Computed values

Q: What does r2SCAN give for Sc3CoGa3 [C2/m]?
A: The magnetization M is 0.00 μB per atom.

Task: estimate the r2SCAN result for LaIn4 [Cmmm].
Answer: magnetization M 0.00 μB per atom

Task: estimate the r2SCANh result for YBi3Nb12O36 [Cm].
Answer: magnetization M 0.00 μB per atom

Q: What does r2SCAN give for TaW2B4 [Immm]?
A: The magnetization M is 0.00 μB per atom.

Task: estimate the r2SCAN+U result for Zn2NiTeO6 [C2/c] (remark: the magnetic order is undecided).
Answer: magnetization M 0.20 μB per atom

Task: estimate the r2SCAN result for LaZr2N2 [Immm].
Answer: magnetization M 0.00 μB per atom

Q: What does LDA give for TaSn2 [Fddd]?
A: The magnetization M is 0.00 μB per atom.

Task: estimate the r2SCAN+rVV10 result for Li3Cu2Zn4 [P-3m1].
Answer: magnetization M 0.00 μB per atom